r²SCAN ΔSCF on r²SCAN+rVV10 geometries run on W(110), with half a layer of O in threefold hollows (2×1), O atom (in CH3O; bonded to C, and to 3 W of the surface) of the adsorbed product of the step MeOH → OMe* + H* (MeOH dissociates at a bond to H), coverage 0.88 per nm² (remark: its lab check passed, but had no case like this; the product may have lower forms) finished: O 1s core-level binding energy relative to E_F (calibrated against one experimental peak) = 532.28 eV
DFT-PBEsol run on F in an interstitial site at the commensurate IrAl(110)/low-quartz SiO2(0001) interface with O termination on the SiO2 side, one impurity atom per 1.27 nm², near-coincidence match of 10:6 surface cells, in-plane rotation 0°, misfit accommodated by straining SiO2 1.4% and -0.6% (remark: the same calculation in r2SCAN missed its lab check; an idealized interface, with no sites tried inside the SiO2; the partner has distorted; the conductor would break within itself first; the fracture surfaces are metastable; the bare oxygen-rich face may have a lower form) finished: effect of solute on work of separation, per solute atom, Rice-Wang (positive = cohesion-enhancing, negative = embrittling), IrAl-side fracture surface carrying the solute = -1.66 eV
r²SCAN on r²SCAN+rVV10 geometries run on pristine TiN (100) facet, Ni atom (in C5H5Ni; bonded to 5 C, and to N of the surface) of reacted NiCp2 (split into C5H5Ni (on N) and C5H5 (on Ti)), 0.86 nm⁻² coverage (remark: other products may be lower) finished: Bader effective charge of nickel in the ground state = 0.20 e, final-state Bader charge of Ni, including the core-hole charge = 0.41 e, screening electrons gained by the adsorbate with the core hole (Bader count, which overstates charge transfer) = 0.83
HSE06 ΔSCF on r²SCAN+rVV10 geometries run on HfO2(001) (monoclinic, clean surface), S atom (bonded to 2 H, and to Hf of the surface; donating an H bond to O) of intact adsorbed H2S, 0.95 nm⁻² coverage (remark: its lab check passed, but had no case like this; the surface is metastable, as it has a lower form; at best metastable, as a reacted form is lower) finished: S 2p3/2 binding energy (referenced to the vacuum level of the adsorbate-free surface, calibrated to one measured line) = 169.58 eV